First-principles data

monoclinic HfO2, Cu-Y pair (Cu_{i}–Y_{Hf}), charge +1, spin 1/2, about C1 symmetry, nucleus: O with 1 Cu at 1.91 Å and 3 Hf at 2.13 to 2.19 Å, 1.91 Å from the atom with the most spin | r²SCAN on HSE06 geometries (remark: in a test radical the isotropic part was over 25% off the all-electron value) | ¹⁷O hyperfine coupling (A_xx + A_yy + A_zz)/3 -37.0 MHz | anisotropic ¹⁷O hyperfine coupling constant b (A∥ = a + 2b) -18.8 MHz